formula & symmetry & system & theory & result & observed \\
\hline
Nb2VMn3 & P4/mmm & +2% biaxial strain in the (110) plane & MACE-MPA-0 (machine-learned potential) & lowest zone-center optical phonon frequency (negative if imaginary) 81.38 1/cm & - \\
V3Mo & P4/mmm & - & DFT-PBEsol & lowest zone-center optical phonon frequency (negative if imaginary) 207.8 1/cm; ab-plane electron-phonon resistivity at 300 K 18.60 μΩ-cm; c-axis ρ$_e$-ph at 300 K 17.95 μΩ-cm; EPC constant λ 1.015; electron mean free path λ (300 K) 2.821 nm & - \\
In$_3$GaSbAs$_3$ & Amm2 & - & DFT-PBEsol & lowest zone-center optical phonon frequency (negative if imaginary) 39.83 1/cm & - \\
AgHg$_2$InSe$_2$S$_2$ & Cm & - & DFT-r2SCAN & lowest zone-center optical phonon frequency (negative if imaginary) 14.55 1/cm & - \\
K$_3$Cu$_3$P$_2$ & R$\bar{3}$m & - & WC & lowest zone-center optical phonon frequency (negative if imaginary) 86.31 1/cm & - \\
chalcopyrite CuAlS2 & I-42d & +3% biaxial strain in the (110) plane, other dimensions held & DFT-HSE06 & lowest zone-center optical phonon frequency (negative if imaginary) 72.33 1/cm & - \\
K$_2$Cd$_2$SnTe$_4$ & C2/m & - & DFT-r2SCAN & lowest zone-center optical phonon frequency (negative if imaginary) 22.93 1/cm; average electronic part of the relative permittivity 7.304; mean long-wavelength refractive index 2.703 & - \\
SbNbO$_4$ & Cmc2$_1$ & -0.8% biaxial strain in the (001) plane & DFT-HSE06 & lowest zone-center optical phonon frequency (negative if imaginary) 68.98 1/cm & - \\
InAlPAs & Pmm2 & -0.75% uniaxial strain along [001] & DFT-PBEsol & lowest zone-center optical phonon frequency (negative if imaginary) 45.49 1/cm & - \\
Mg$_2$SiO$_4$ & Cmc2$_1$ & at 10 GPa & DFT-r2SCAN & lowest zone-center optical phonon frequency (negative if imaginary) 111.9 1/cm; average electronic part of the relative permittivity 3.054; mean long-wavelength refractive index 1.748 & Mg2SiO4 (orthorhombic, Pnma) at ambient pressure: refractive index 1.65 (at 589 nm) \\
MgZnO$_2$ & Pmmn & at 4 GPa & DFT-PBEsol & lowest zone-center optical phonon frequency (negative if imaginary) 136.6 1/cm; κ$_l$,avg (300 K) 14.59 W/(m K); direction-averaged lattice contribution to the thermal conductivity at 300 K with every element isotopically pure 14.85 W/(m K) & - \\
VRuAuZn & F$\bar{4}$3m & - & DFT-HSE06 & lowest zone-center optical phonon frequency (negative if imaginary) 131.9 1/cm & - \\
NH$_4$Br & Imm2 & - & r2SCAN+D3(BJ)-ATM & lowest zone-center optical phonon frequency (negative if imaginary) -109.4 1/cm; average electronic part of the relative permittivity 2.542; mean long-wavelength refractive index 1.594 & NH4Br (solid, Pm-3m): electronic permittivity 2.9, refractive index 1.711 (at 589 nm, cubic) \\
Ga$_2$Te$_3$ & I4$_1$md & - & DFT-PBEsol & lowest zone-center optical phonon frequency (negative if imaginary) 26.77 1/cm & - \\
Ta$_2$WSiC$_4$ & P3m1 & - & DFT-PBEsol & lowest zone-center optical phonon frequency (negative if imaginary) 53.98 1/cm & - \\
MoNi$_5$ & Cmmm & at 8 GPa & DFT-HSE06 & lowest zone-center optical phonon frequency (negative if imaginary) 173.6 1/cm & - \\